r2SCAN+U+rVV10 shifted to the HSE06 gap gives triclinic Ni(NH₂SO₃)₂·4H₂O (P1̄) an onset of direct absorption at 1 per μm of 6.58 eV, a computed onset above band gap of 0.69 eV, an onset of direct absorption at 10 per μm of 6.92 eV, a direct absorption at 589 nm of 0.00 per μm and an efficiency of an ideal solar cell 0.5 μm thick by direct absorption of 0.0 %.
r2SCAN shifted to the HSE06 gap predicts that trigonal Y₃Ga₅HfO₁₄ (yttrium gallium hafnium oxide) (P321) has an onset of direct absorption at 1 per μm of 5.57 eV, a computed onset above band gap of 0.07 eV, an onset of direct absorption at 10 per μm of 6.34 eV, a direct absorption at 589 nm of 0.00 per μm and an efficiency of an ideal solar cell 0.5 μm thick by direct absorption of 0.0 %.
r2SCAN shifted to the HSE06 gap gives NASICON-type NaTi₂As₃O₁₂ an onset of direct absorption at 1 per μm of 4.71 eV, a computed onset above band gap of 0.38 eV, an onset of direct absorption at 10 per μm of 4.94 eV, a direct absorption at 589 nm of 0.00 per μm and an efficiency of an ideal solar cell 0.5 μm thick by direct absorption of 0.0 %.
r2SCAN+rVV10 shifted to the HSE06 gap gives trigonal TlInThCl₆ (thallium indium thorium chloride) (P3̄1c) an onset of direct absorption at 1 per μm of 4.70 eV, a computed onset above band gap of 0.19 eV, an onset of direct absorption at 10 per μm of 4.93 eV, a direct absorption at 589 nm of 0.00 per μm and an efficiency of an ideal solar cell 0.5 μm thick by direct absorption of 0.0 %.
r2SCAN shifted to the HSE06 gap predicts that rhombohedral Mg₂Al₃MoS₈ (magnesium aluminum molybdenum sulfide) (R3̄m) has an onset of direct absorption at 1 per μm of 3.02 eV, a computed onset above band gap of 0.27 eV, an onset of direct absorption at 10 per μm of 3.22 eV, a direct absorption at 589 nm of 0.00 per μm and an efficiency of an ideal solar cell 0.5 μm thick by direct absorption of 4.5 %.
r2SCAN shifted to the HSE06 gap gives ScF3 (R-3c) an onset of direct absorption at 1 per μm of 9.31 eV, a computed onset above band gap of 0.43 eV, an onset of direct absorption at 10 per μm of 9.36 eV, a direct absorption at 589 nm of 0.00 per μm and an efficiency of an ideal solar cell 0.5 μm thick by direct absorption of 0.0 %.
r2SCAN+rVV10 shifted to the HSE06 gap predicts that triclinic C₂₄H₃₆N₂NiO₈ (P1) has an onset of direct absorption at 1 per μm of 5.59 eV, a computed onset above band gap of 0.62 eV, an onset of direct absorption at 10 per μm of 6.42 eV, a direct absorption at 589 nm of 0.00 per μm and an efficiency of an ideal solar cell 0.5 μm thick by direct absorption of 0.0 %.
r2SCAN+U shifted to the HSE06 gap predicts that monoclinic Ca₅MnO₆ (calcium manganese oxide) (C2/m) has an onset of direct absorption at 1 per μm of 5.08 eV, a computed onset above band gap of 0.64 eV, an onset of direct absorption at 10 per μm of 5.93 eV, a direct absorption at 589 nm of 0.00 per μm and an efficiency of an ideal solar cell 0.5 μm thick by direct absorption of 0.0 %.
r2SCAN shifted to the HSE06 gap gives orthorhombic NaScZrO₄ (sodium scandium zirconium oxide) (Pmc2₁) an onset of direct absorption at 1 per μm of 5.71 eV, a computed onset above band gap of 0.24 eV, an onset of direct absorption at 10 per μm of 6.32 eV, a direct absorption at 589 nm of 0.00 per μm and an efficiency of an ideal solar cell 0.5 μm thick by direct absorption of 0.0 %.
r2SCAN+rVV10 shifted to the HSE06 gap predicts that tetragonal SrGeF₄ (P4/nmm) has an onset of direct absorption at 1 per μm of 5.32 eV, a computed onset above band gap of 0.00 eV, an onset of direct absorption at 10 per μm of 5.34 eV, a direct absorption at 589 nm of 0.00 per μm and an efficiency of an ideal solar cell 0.5 μm thick by direct absorption of 0.0 %.
r2SCAN+rVV10 shifted to the HSE06 gap predicts that monoclinic Ba₂CuCl₆ (barium copper chloride) (P2₁/c) has an onset of direct absorption at 1 per μm of 3.03 eV, a computed onset above band gap of 0.15 eV, an onset of direct absorption at 10 per μm of 3.09 eV, a direct absorption at 589 nm of 0.00 per μm and an efficiency of an ideal solar cell 0.5 μm thick by direct absorption of 2.1 %.
r2SCAN+rVV10 shifted to the HSE06 gap predicts that monoclinic TiTlSbO₄ (P2₁/m) has an onset of direct absorption at 1 per μm of 4.23 eV, a computed onset above band gap of 0.08 eV, an onset of direct absorption at 10 per μm of 4.33 eV, a direct absorption at 589 nm of 0.00 per μm and an efficiency of an ideal solar cell 0.5 μm thick by direct absorption of 0.0 %.
r2SCAN+rVV10 shifted to the HSE06 gap predicts that triclinic C₂₂H₃₂N₂O₅ (P1) has an onset of direct absorption at 1 per μm of 5.58 eV, a computed onset above band gap of 0.29 eV, an onset of direct absorption at 10 per μm of 5.73 eV, a direct absorption at 589 nm of 0.00 per μm and an efficiency of an ideal solar cell 0.5 μm thick by direct absorption of 0.0 %.
r2SCAN+U shifted to the HSE06 gap predicts that tetragonal MgInVO₄ (magnesium indium vanadium oxide) (P4₁) has an onset of direct absorption at 1 per μm of 3.07 eV, a computed onset above band gap of 0.11 eV, an onset of direct absorption at 10 per μm of 3.14 eV, a direct absorption at 589 nm of 0.00 per μm and an efficiency of an ideal solar cell 0.5 μm thick by direct absorption of 3.1 %.
r2SCAN+rVV10 shifted to the HSE06 gap predicts that monoclinic PaTl₂I₂Br₄ (C2/m) has an onset of direct absorption at 1 per μm of 4.12 eV, a computed onset above band gap of 1.04 eV, an onset of direct absorption at 10 per μm of 5.54 eV, a direct absorption at 589 nm of 0.00 per μm and an efficiency of an ideal solar cell 0.5 μm thick by direct absorption of 0.4 %.
r2SCAN+U shifted to the HSE06 gap predicts that monoclinic MgCoO₂ (magnesium cobalt oxide) (P2₁/m) has an onset of direct absorption at 1 per μm of 4.35 eV, a computed onset above band gap of 0.34 eV, an onset of direct absorption at 10 per μm of 4.62 eV, a direct absorption at 589 nm of 0.00 per μm and an efficiency of an ideal solar cell 0.5 μm thick by direct absorption of 0.0 %.
r2SCAN+rVV10 shifted to the HSE06 gap predicts that monoclinic Cs₃Ba₂US₆ (cesium barium uranium sulfide) (C2/m) has an onset of direct absorption at 1 per μm of 3.36 eV, a computed onset above band gap of 0.61 eV, an onset of direct absorption at 10 per μm of 3.70 eV, a direct absorption at 589 nm of 0.00 per μm and an efficiency of an ideal solar cell 0.5 μm thick by direct absorption of 2.1 %.
r2SCAN+U shifted to the HSE06 gap gives FePaAsO5 (C2/c) an onset of direct absorption at 1 per μm of 3.22 eV, a computed onset above band gap of 0.09 eV, an onset of direct absorption at 10 per μm of 3.90 eV, a direct absorption at 589 nm of 0.00 per μm and an efficiency of an ideal solar cell 0.5 μm thick by direct absorption of 2.3 %.
r2SCAN+U shifted to the HSE06 gap gives monoclinic K₃Ra₂UO₆ (potassium radium uranium oxide) (C2/m) an onset of direct absorption at 1 per μm of 4.79 eV, a computed onset above band gap of 1.72 eV, an onset of direct absorption at 10 per μm of 5.36 eV, a direct absorption at 589 nm of 0.00 per μm and an efficiency of an ideal solar cell 0.5 μm thick by direct absorption of 0.3 %.
r2SCAN+U shifted to the HSE06 gap gives Ba2MnF6 (I4/mmm) an onset of direct absorption at 1 per μm of 6.25 eV, a computed onset above band gap of 1.11 eV, an onset of direct absorption at 10 per μm of 6.62 eV, a direct absorption at 589 nm of 0.00 per μm and an efficiency of an ideal solar cell 0.5 μm thick by direct absorption of 0.0 %.
r2SCAN+rVV10 shifted to the HSE06 gap predicts that orthorhombic caesium guanidinate (Pnma) has an onset of direct absorption at 1 per μm of 5.67 eV, a computed onset above band gap of 0.15 eV, an onset of direct absorption at 10 per μm of 5.91 eV, a direct absorption at 589 nm of 0.00 per μm and an efficiency of an ideal solar cell 0.5 μm thick by direct absorption of 0.0 %.
r2SCAN+rVV10 shifted to the HSE06 gap gives monoclinic NaTlCuCl₆ (sodium thallium copper chloride) (C2) an onset of direct absorption at 1 per μm of 3.40 eV, a computed onset above band gap of 0.43 eV, an onset of direct absorption at 10 per μm of 4.28 eV, a direct absorption at 589 nm of 0.00 per μm and an efficiency of an ideal solar cell 0.5 μm thick by direct absorption of 1.9 %.
r2SCAN shifted to the HSE06 gap predicts that monoclinic Ac₂HgF₈ (actinium mercury fluoride) (C2/m) has an onset of direct absorption at 1 per μm of 6.05 eV, a computed onset above band gap of 0.62 eV, an onset of direct absorption at 10 per μm of 6.40 eV, a direct absorption at 589 nm of 0.00 per μm and an efficiency of an ideal solar cell 0.5 μm thick by direct absorption of 0.0 %.
r2SCAN shifted to the HSE06 gap predicts that monoclinic K₃Tb₂DyO₆ (potassium terbium dysprosium oxide) (C2/m) (remark: 4f levels left out) has an onset of direct absorption at 1 per μm of 5.68 eV, a computed onset above band gap of 0.20 eV, an onset of direct absorption at 10 per μm of 5.82 eV, a direct absorption at 589 nm of 0.00 per μm and an efficiency of an ideal solar cell 0.5 μm thick by direct absorption of 0.0 %.
r2SCAN+rVV10 shifted to the HSE06 gap gives RbLiAgBr3 (P21/m) an onset of direct absorption at 1 per μm of 4.14 eV, a computed onset above band gap of 0.25 eV, an onset of direct absorption at 10 per μm of 5.27 eV, a direct absorption at 589 nm of 0.00 per μm and an efficiency of an ideal solar cell 0.5 μm thick by direct absorption of 0.0 %.
r2SCAN+rVV10 shifted to the HSE06 gap predicts that monoclinic SnGe₂S₆ (C2/c) has an onset of direct absorption at 1 per μm of 2.92 eV, a computed onset above band gap of 0.10 eV, an onset of direct absorption at 10 per μm of 3.24 eV, a direct absorption at 589 nm of 0.00 per μm and an efficiency of an ideal solar cell 0.5 μm thick by direct absorption of 5.4 %.
r2SCAN+U shifted to the HSE06 gap predicts that triclinic W₂TiMnLi₄O₁₂ (P1) has an onset of direct absorption at 1 per μm of 3.11 eV, a computed onset above band gap of 0.14 eV, an onset of direct absorption at 10 per μm of 3.54 eV, a direct absorption at 589 nm of 0.00 per μm and an efficiency of an ideal solar cell 0.5 μm thick by direct absorption of 3.3 %.
r2SCAN shifted to the HSE06 gap predicts that tetragonal Ag₂TlAsO₄ (I4̄2m) has an onset of direct absorption at 1 per μm of 3.29 eV, a computed onset above band gap of 0.25 eV, an onset of direct absorption at 10 per μm of 4.14 eV, a direct absorption at 589 nm of 0.00 per μm and an efficiency of an ideal solar cell 0.5 μm thick by direct absorption of 2.0 %.
r2SCAN+rVV10 shifted to the HSE06 gap gives tetragonal PCl₆I (P4̄2₁m) an onset of direct absorption at 1 per μm of 3.36 eV, a computed onset above band gap of 0.09 eV, an onset of direct absorption at 10 per μm of 3.45 eV, a direct absorption at 589 nm of 0.00 per μm and an efficiency of an ideal solar cell 0.5 μm thick by direct absorption of 1.7 %.
r2SCAN shifted to the HSE06 gap predicts that Sr2GaNbO6 (C2/m) has an onset of direct absorption at 1 per μm of 5.11 eV, a computed onset above band gap of 0.15 eV, an onset of direct absorption at 10 per μm of 5.52 eV, a direct absorption at 589 nm of 0.00 per μm and an efficiency of an ideal solar cell 0.5 μm thick by direct absorption of 0.0 %.
r2SCAN+U+rVV10 shifted to the HSE06 gap predicts that trigonal MnHfBr₆ (manganese hafnium bromide) (P3̄1c) has an onset of direct absorption at 1 per μm of 3.89 eV, a computed onset above band gap of 0.03 eV, an onset of direct absorption at 10 per μm of 3.98 eV, a direct absorption at 589 nm of 0.00 per μm and an efficiency of an ideal solar cell 0.5 μm thick by direct absorption of 0.1 %.
r2SCAN shifted to the HSE06 gap gives monoclinic Li₄CuTaO₆ (lithium copper tantalum oxide) (C2) an onset of direct absorption at 1 per μm of 2.98 eV, a computed onset above band gap of 0.04 eV, an onset of direct absorption at 10 per μm of 3.06 eV, a direct absorption at 589 nm of 0.00 per μm and an efficiency of an ideal solar cell 0.5 μm thick by direct absorption of 4.4 %.